Calculated properties

| compound | space group | case | functional | remark | result |
|---|---|---|---|---|---|
| a-In–Ga–Zn–O with cation ratio In:Ga:Zn = 4:1:1 | - | O atom (of a hydroxyl; neighbours In at 2.11 Å (which has 6 O), In at 2.29 Å (6 O), In at 2.38 Å (6 O); H at 0.980 Å; 0.98 Å from the defect) at interstitial H (charge +1; as a hydroxyl; nearest metals In at 2.4 Å, In at 2.6 Å, In at 2.7 Å, Ga at 2.8 Å and Ga at 2.8 Å) | HSE06 on r2SCAN geometries | such values missed their lab check; a learned potential made the glass; includes a lasting rearrangement of the glass | ¹⁷O QCC (C_Q) -5.16 MHz; asymmetry parameter η of the electric field gradient tensor 0.55 |
| HfO2 | Pca21 | W on Hf's site, charge -3, spin 1/2, about C1 symmetry, nucleus: W with 5 O at 2.03 to 2.32 Å and 1 Hf at 2.92 Å, part of the defect and with the most spin | HSE06 | transition-metal guests' couplings missed their lab check; much of the isotropic part may be the PAW potential's error; the PAW potential made test molecules' isotropic parts too large; the electron may be partly the host's own; the orbital term is left out, and may be large; the isotropic part lacks core polarization; in a test radical the isotropic part was over 25% off the all-electron value | ¹⁸³W hyperfine tensor principal value of smallest magnitude -42.0 MHz; ¹⁸³W hyperfine tensor principal value of intermediate magnitude -69.9 MHz; ¹⁸³W principal hyperfine coupling constant of largest magnitude -128 MHz |
| Mo at the coincidence interface of Cu(111) with Ta-terminated WC-type TaN(0001) | - | one solute atom per 0.66 nm², matched at 4:3 surface cells, rotated by 30°, TaN strained by -0.6% and -0.6% | PBEsol | not checked against measurements; an idealized interface, with no sites tried inside the TaN | segregation energy at the most stable site, relative to a substitutional site in bulk Cu (negative = favorable segregation) -1.03 eV |
| amorphous Ga2O3 | - | Ga atom (bonded to 4 O at 1.84 to 1.86 Å) (the lower in coupling of 2 such), defect-free, quenched sample 8 | r2SCAN with semicore states | such values missed their lab check; a learned potential made the glass | NQCC C_Q for Ga-71 -23.3 MHz |
| Si2N2O | Cmc21 | Ni on Si's site, charge -2, spin 1, about C1 symmetry, nucleus: N with 2 Si at 1.65 Å and 1 Ni at 1.95 Å, 1.95 Å from the atom with the most spin, mean of 2 alike | PBEsol on HSE06 geometries | - | isotropic part of the nitrogen-14 hyperfine tensor 13.8 MHz; dipolar hyperfine coupling T of ¹⁴N (A∥ = A_iso + 2T) 2.37 MHz; ¹⁴N quadrupole coupling constant e²qQ/h -1.51 MHz; atomic spin population (Voronoi partitioning) 0.103 electrons |
| alpha-quartz SiO2 | P3221 | B on Si's site next to Zr on Si's site, in its lowest form at each charge | r2SCAN | not checked against measurements | Ω_rel at q = 0 6.8 Å³ |
| reaction Ru(hfac)2(CO)2(g) + 7/2 O2(g) → Ru(s) + 5 CF2O(g) + CO2(g) + 6 CO(g) + 2 HF(g) | - | hfac: hexafluoroacetylacetonate | r2SCAN+rVV10//rev-vdW-DF2 | this method missed its lab check, putting depositions too far uphill | electronic reaction energy ΔEr -6.66 eV; Gibbs free energy of reaction at 200 °C and 1 bar partial pressure of each gas -14.79 eV; Gibbs free energy of reaction at 300 °C and 1 bar partial pressure of each gas -16.34 eV; Gibbs free energy of reaction at 400 °C and 1 bar partial pressure of each gas -17.89 eV |
| a-In2O3 | - | O atom (bonded to 4 In; 2.94 Å from the defect) at interstitial H (charge +1; as a hydroxyl; nearest metals In at 2.5 Å, In at 2.6 Å, In at 2.6 Å, In at 3.0 Å and In at 3.4 Å) | r2SCAN | such values missed their lab check; a learned potential made the glass | ¹⁷O QCC (C_Q) -2.05 MHz; asymmetry parameter η of the electric field gradient tensor 0.38 |
| amorphous In-Ga-Zn oxide (In:Ga:Zn = 1:3:2) | - | O atom (bonded to 1 In, 1 Ga and 2 Zn; 2.36 Å from the defect) at an O vacancy holding one H (charge -1; as H on metal; the missing O was bonded to 2 Ga and 1 Zn; nearest metals Ga at 1.6 Å, Zn at 1.7 Å, Ga at 1.9 Å, Ga at 2.9 Å and Zn at 3.4 Å) | LAK on r2SCAN geometries | such values missed their lab check; a learned potential made the glass; it may ionize in a larger cell; metals trap two of the electrons, and in HSE06 such forms are almost never as stable as charge +1 | ¹⁷O QCC (C_Q) -2.70 MHz |
| NiSi | Pnma | N off-centre on a vacant Ni site, MnP type structure, 96-site supercell | r2SCAN | not checked against measurements | stabilisation energy relative to N displaced off-centre on an empty Si site, under Si-rich conditions 1.86 eV; site preference energy vs. N_i, Si-rich limit 0.76 eV |
| diffusion of the interstitial F along the coincidence interface of tetragonal MoSi2(110) with β-Si3N4(0001) | - | 3:1 lattice match, 29.9° rotation, strains of 3.1% and 2.8% in Si3N4 | PBEsol | the same calculation in r2SCAN missed its lab check; an idealized interface; some host atoms leave their sites in the lowest form | diffusion barrier along [-111] 1.01 eV; migration activation energy in-plane, at right angles to [-111] 1.01 eV; minimum migration barrier over directions, relative to the bulk value 0.77 eV; migration barrier in the easiest direction minus the bulk's, plus the segregation energy -3.94 eV |
| bare (0001) face of beta-Si3N4 | - | F atom (in C4F5; bonded to C; F-C 1.29 Å; one of 3 alike) of reacted octafluorocyclobutane (split into C4F5 (on N and Si) and 3 × F (on Si)), θ = 0.67 nm⁻² | HSE06 ΔSCF on r2SCAN+rVV10 geometries | not checked against measurements; the surface is metastable, as it has a lower form; other products may be lower | F 1s XPS chemical shift referenced to the F atom bonded to C in the free C4F8 molecule -0.67 eV |
| Al(acac)Cl adsorbed on Al-terminated NiAl(100) | - | acac: acetylacetonate | rev-vdW-DF2 | - | aluminum–chlorine bond length in the adsorbate 2.11 Å |
| isolated Cu adatom on Mo(110) with 25% Au in the top layer | - | - | transition-state theory on RPBE | not checked against measurements; the added element's arrangement is assumed; the prefactor is assumed, and may be tenfold off | Γ_hop per path in the easiest direction at 25 °C 18000 s⁻¹; Γ_hop per path in the easiest direction at 100 °C 1.2e+06 s⁻¹; Γ_hop per path in the easiest direction at 250 °C 1.5e+08 s⁻¹; Γ_hop per path in the easiest direction at 400 °C 2.3e+09 s⁻¹ |
| Hf(NEtMe)4 adsorbed on bare In0.5Ga0.5As(110) | - | molecularly adsorbed at 0.51 per nm² | r2SCAN+rVV10 | this method missed its lab check; the alloy is an ordered stand-in | ΔE_ads (negative means binding) -1.84 eV |
| monoclinic ZrO2 | P21/c | Mo on Zr's site, charge +1, spin 1/2, about C1 symmetry, nucleus: Zr with 7 O at 2.03 to 2.28 Å, 3.32 Å from the atom with the most spin | HSE06 | not checked against measurements | ⁹¹Zr quadrupole coupling constant CQ -25.5 MHz; ηQ 0.39 |
| H loss from cyclo[C(CHCH2)CHCHCHCH]* to the surface, giving cyclo[C(CHCH)CHCHCHCH]* + H*, on Al/Ru-terminated RuAl(110) | - | - | harmonic transition-state theory on r2SCAN+rVV10//rev-vdW-DF2 | the same calculation in rev-vdW-DF2 missed its lab check on barriers; the slab's lower magnetic state isn't used | log10 of the rate constant of the forward reaction in s⁻¹ at 200 °C 11.4; log10 of the rate constant of the forward reaction in s⁻¹ at 300 °C 11.8; log10 of the rate constant of the forward reaction in s⁻¹ at 400 °C 12.0; common logarithm of the rate constant of the back reaction in s⁻¹ per site, at 300 °C and unit coverages 8.4 |
| amorphous In-Ga-Zn oxide (In:Ga:Zn = 5:1:3) | - | Zn atom (bonded to 4 O; 2.42 Å from the defect) at interstitial H (charge -1; as a hydroxyl; nearest metals Ga at 2.3 Å, Zn at 2.4 Å, In at 2.7 Å, Zn at 2.8 Å and In at 2.9 Å) | HSE06 on r2SCAN geometries | such values missed their lab check; a learned potential made the glass; it may ionize in a larger cell; metals trap two of the electrons, and in HSE06 such forms are almost never as stable as charge +1; includes a lasting rearrangement of the glass | electric quadrupole interaction constant C_Q(⁶⁷Zn) 24.4 MHz |
| tetragonal Al2 As1 Sb1 | P-4m2 | silver dopant on an aluminum site, ordered structure, atoms exchanged with the bulk elements | r2SCAN+rVV10 with HSE06 band edges | not checked against measurements | formation energy with the Fermi level at midgap 2.18 eV; defect charge state q (EF at midgap) -1 e |
| CH3O on Ir(100) | - | surface cell area 1.19 nm² | rev-vdW-DF2 | - | work function for an areal density of 8.4 adsorbates per nm² 3.41 eV; average net Bader charge on each adsorbate at 8.4 nm^-2 -0.44 e; work function for an areal density of 10.1 adsorbates per nm² 3.09 eV; average net Bader charge on each adsorbate at 10.1 nm^-2 -0.45 e |
| amorphous In-Ga-Zn oxide (In:Ga:Zn = 2:1:1) | - | random O atom, defect-free | LAK with a full core hole on r2SCAN geometries | such values missed their lab check; a learned potential made the glass | photon energy at which the O K-edge absorption cross-section rises to 0.25 Mb (mean of 64 sites, 1 eV broadening, calibrated on the experimental ZnO peak) 531.83 eV; onset energy E_onset of the O K absorption edge at 0.25 Mb (smallest of 64 site values, 1 eV broadening, calibrated against the measured ZnO peak) 530.79 eV; maximum O K-edge absorption onset over 64 sites (cross-section threshold 0.25 Mb, 1 eV broadening, calibrated to the measured ZnO peak) 533.04 eV; standard deviation (1σ) of the O K-edge absorption onset over 64 sites 0.44 eV; O K-edge absorption onset averaged over the 7 sites bonded to 2 In and 1 Ga (0.25 Mb threshold, 1 eV broadening, calibrated to the measured ZnO peak) 531.84 eV; 8-site average of the K-shell photoabsorption threshold Eth of O in a coordination environment of 2 In, 1 Ga and 1 Zn (0.25 Mb crossing, 1 eV smearing, calibrated to the experimental ZnO peak position) 531.98 eV |
| 3C-SiC | - | phosphorus-vacancy pair (P_{Si}–V_{C}), 3C polytype, charge 0, spin 1/2, about Cs symmetry, nucleus: P with 3 C at 1.86 Å, part of the defect, 3.19 Å from the atom with the most spin | DD-PBE0 on HSE06 geometries | - | atomic spin population (Voronoi partitioning) 0.013 electrons |
| one Cd atom on free-standing graphene with a divacancy whose 4 rim atoms are alternately substituted by N and O | - | at the highest point of the minimum-energy path through the sheet | r2SCAN+rVV10 | - | distance from the sheet's mid-plane 0.01 Å; q_Bader(Cd) 1.25 e; site-projected moment of Cd (Hirshfeld scheme) 0.00 μB; total spin moment of the cell 0.0 μB; minimum Cd–N distance 2.00 Å; minimum Cd–O distance 2.18 Å |
| vapor-phase conversion of SnH3(CH3) and SiH4 into SnH4 and SiH3CH3 by exchange of ligands | - | - | transition-state theory with Eckart tunneling on PBE0-D3(BJ)//ωB97X-D3(BJ) | not checked against measurements | log₁₀ of the rate coefficient in cm³ molecule⁻¹ s⁻¹ at 100 °C in the high-pressure limit -49.4; log₁₀ of the rate coefficient in cm³ molecule⁻¹ s⁻¹ at 200 °C in the high-pressure limit -41.6; log₁₀ of the rate coefficient in cm³ molecule⁻¹ s⁻¹ at 300 °C in the high-pressure limit -36.6; log₁₀ of the rate coefficient in cm³ molecule⁻¹ s⁻¹ at 400 °C in the high-pressure limit -33.0 |
| diamond-cubic Ge | Fd-3m | vacancy-hydrogen pair (V_{Ge}–H_{i}), at the measured lattice, charge -2, spin 1/2, about Cs symmetry, nucleus: Ge with 4 Ge at 2.45 to 2.46 Å, 4.31 Å from the atom with the most spin, mean of 2 alike | PBEsol on HSE06 geometries | probably depends on the cell's size; sensitive to the k-mesh; the isotropic part lacks core polarization | isotropic component of the germanium-73 hyperfine tensor -3.58 MHz; anisotropic ⁷³Ge hyperfine coupling constant b (A∥ = a + 2b) -0.94 MHz |
| zircon-type HfSiO4 | - | fluorine-titanium pair (F_{O}–Ti_{Hf}), charge +1, atom: Hf with 7 O at 2.04 to 2.33 Å and 1 F at 2.22 Å, 2.2 Å from the defect | HSE06 ΔSCF on r2SCAN geometries | such values missed their lab check, which had only other elements; the frozen core may make Hf's shifts 10 to 20% too large | EB(Hf 4f) − EB(Hf 4f, perfect crystal) 0.56 eV |
| atomic rhodium on the Rh(111) surface precovered with zinc at 11.9 atoms/nm² | - | surface cell area 1.01 nm² | rev-vdW-DF2 | - | net Bader charge of the adsorbate -0.32 e; ΔΦ_ads 0.06 eV; ω_max of the adsorbate (harmonic) 152 cm^-1 |
| MgO | Fm-3m | Cr on Mg's site, charge +1, spin 3/2, about Oh symmetry, nucleus: Mg with 6 O at 2.08 to 2.12 Å, 2.99 Å from the atom with the most spin, mean of 12 alike | PBEsol on HSE06 geometries | - | ²⁵Mg quadrupolar coupling constant CQ -0.93 MHz; atomic spin population (Voronoi partitioning) 0.003 electrons |
| the gas-phase ligand exchange SiH(CH3)3 + GeH4 → SiH2(CH3)2 + GeH3CH3 | - | - | PBE0-D3(BJ)//ωB97X-D3(BJ) | not checked against measurements | ΔH of reaction at 298 K 17.7 kJ mol⁻¹ |
| ZrS2 | P-3m1 | cleavage on the (0001) plane, 1T polytype, cut between atomic planes 2.97 Å apart, with S outermost on both sides | r2SCAN+rVV10 | not checked against measurements | relaxed cleavage energy (sum over both faces, 1×1 cell) 0.311 J/m2; rigid W_sep (both faces together, unrelaxed) 0.311 J/m2; ideal cleavage strength (rigid separation) 1.53 GPa; critical opening δc at peak cohesive stress 0.64 Å |
| bare Ta(110) surface | - | band of the bend of CH bonded to two C and two Ta (the 2nd highest in wavenumber of 9 such; 2 modes per cell) at the reacting site after the step RuCp2 → Ru(C5H5)* + C5H5*, cell area 1.2 nm² | PBEsol | such values missed their lab check in r2SCAN+rVV10; the product may have lower forms | intensity-weighted mean harmonic frequency 1196 cm^-1 |
| diamond cubic Si | Fd-3m | substitutional nickel atom | HSE06 | this method missed its lab check | upper limit of the stable charge-state range 1 e |